DFT results

r²SCAN predicts that Sc4HfRu (space group P4/mmm) has an E_f of -0.23 eV/atom.
PBEsol predicts that Na₂Cu₂ZrTe₄ (space group C2/m) has an E_f of -0.63 eV/atom.
rSCAN gives Ga₄As₃Sb (space group Amm2) (remark: doubtful: it includes the strain energy of another functional's geometry) an E_f of -0.36 eV/atom.
rSCAN predicts that Nb₃Mo₂Rh (space group P4/mmm) (remark: doubtful: it includes the strain energy of another functional's geometry) has an E_f of -0.23 eV/atom.
LDA predicts that SrLaAgSeTe₂ (space group Cmcm) (remark: doubtful: it includes the strain energy of another functional's geometry) has an E_f of -1.35 eV/atom.
WC predicts that LiCu3TiSe4 (space group P-43m) has an E_f of -0.70 eV/atom.
r²SCAN gives SrAlZn₂Si₂ (space group P3̄m1) an E_f of -0.15 eV/atom.
WC predicts that SnPb₃Se₂Te₂ (space group Fmm2) has an E_f of -0.44 eV/atom.
LDA gives YHfN₂ (space group R3̄m) an E_f of -2.22 eV/atom.
MACE-MPA-0 (machine-learned potential) gives Zr4NiCo (space group I422) an E_f of -0.29 eV/atom.
PET-OMat-S (machine-learned potential) gives Sr2Ru4Si2AsP (space group Amm2) an E_f of -0.73 eV/atom.
PBEsol predicts that HfZrCN (space group I41md) has an E_f of -1.50 eV/atom.
rMS-RPBEl predicts that Cs₃Bi₃Te₂SSe₃ (space group Cm) has an E_f of -0.65 eV/atom.
PET-OMat-S (machine-learned potential) gives BaP (space group P-6m2) an E_f of -0.96 eV/atom.
mBEEF predicts that Li₅BrI₄ (space group I4/mmm) (remark: doubtful: it includes the strain energy of another functional's geometry) has an E_f of -1.45 eV/atom.
PBEsol gives Ti₄GaSn (space group P6̄m2) an E_f of -0.41 eV/atom.
r²SCAN+rVV10 gives MoPdNi₄ (space group F4̄3m) (remark: doubtful: it includes the strain energy of another functional's geometry) an E_f of -0.04 eV/atom.
SOGGA11 predicts that V₂CGe MAX phase has an E_f of -0.68 eV/atom.
r²SCAN gives ZrTa₃Ge₂ (space group I4mm) an E_f of -0.50 eV/atom.
LDA gives Ti2Se3Te (space group P-6m2) (remark: doubtful: it includes the strain energy of another functional's geometry) an E_f of -0.88 eV/atom.
HSE06 predicts that TiNi₆P₄ (space group P6̄m2) (remark: doubtful: it includes the strain energy of another functional's geometry) has an E_f of -0.65 eV/atom.
HSE06 predicts that Nb₂Co (space group I4/mcm) has an E_f of 0.04 eV/atom.
r²SCAN predicts that HfRhNiCu (space group Pmmm) has an E_f of -0.56 eV/atom.
PBEsol gives RhPt (space group Pm-3m) an E_f of 0.23 eV/atom.